Calculated properties

When Sn at the Ga position in YGa$_{2}$ (P6/mmm) (Sn doping level: 12.5%) is calculated with PW91, the density of states within about 0.4 eV of the Fermi level is 0.385 states/eV per atom.

We ran PBE on Ge at the Si position in CaF2-type CoSi$_{2}$ (1 out of 16) and found that its density of states within about 0.4 eV of the Fermi level is 0.371 states/eV per atom.

We ran r2SCAN on HfTi$_{2}$Co$_{3}$Ge$_{2}$Si (Pm) and found that its density of states within about 0.4 eV of the Fermi level is 0.650 states/eV per atom.

When Al substituting for Si (next to 3 Ge and 1 Si) in Sn4GeSi3 (R3m) (under +1% of biaxial strain in the (0001) plane, 1 in 12) is calculated with LDA, the density of states within about 0.4 eV of the Fermi level is 0.161 states/eV per atom.

When Ti$_{8}$Si$_{7}$Ge (P2/m) is calculated with PBE, the density of states within about 0.4 eV of the Fermi level is 0.599 states/eV per atom.

We ran LAK on SnCSi$_{6}$ (R3m) and found that its density of states within about 0.4 eV of the Fermi level is 0.053 states/eV per atom.

We ran PBEsol on Sn2GeC (P-4m2) and found that its density of states within about 0.4 eV of the Fermi level is 0.223 states/eV per atom.

When Fe$_{5}$ZnO$_{8}$ (F$\bar{4}$3m) is calculated with RPBE (remark: not the ground state), the density of states within about 0.4 eV of the Fermi level is 0.710 states/eV per atom, the spin polarisation near the Fermi level is -97.10 % and the largest spin moment on one atom is 3.365 μB.

We ran r2SCAN+SOC on BaAg$_{2}$As$_{2}$ (I4/mmm) and found that its density of states within about 0.4 eV of the Fermi level is 0.301 states/eV per atom.

When a neutral vacant Ni site in Ti$_{2}$MoNi (Fm$\bar{3}$m) (32-site supercell) is calculated with LDA, the density of states within about 0.4 eV of the Fermi level is 0.704 states/eV per atom.

We ran r2SCAN+rVV10 on Ge$_{4}$SiC (P3m1) and found that its density of states within about 0.4 eV of the Fermi level is 0.095 states/eV per atom.

When Ti$_{2}$SnN$_{3}$Br (P4/mmm) is calculated with PBE, the density of states within about 0.4 eV of the Fermi level is 0.464 states/eV per atom.

When a (11$\bar{2}$0)-oriented surface of TiAs (P6$_{3}$/mmc) (t$_{film}$ = 7.2 Å) is calculated with PBEsol, the density of states within about 0.4 eV of the Fermi level is 0.789 states/eV per atom.

We ran r2SCAN on NiRuSi$_{4}$ (P4/mmm) and found that its density of states within about 0.4 eV of the Fermi level is 0.331 states/eV per atom.

When MnFeCo$_{3}$Ni$_{3}$ (P$\bar{4}$m2) is calculated with r2SCAN, the density of states within about 0.4 eV of the Fermi level is 0.757 states/eV per atom, the spin polarisation near the Fermi level is -55.36 % and the largest spin moment on one atom is 3.425 μB.

When NiPt15 (Im-3m) is calculated with LDA (VWN), the density of states within about 0.4 eV of the Fermi level is 1.631 states/eV per atom.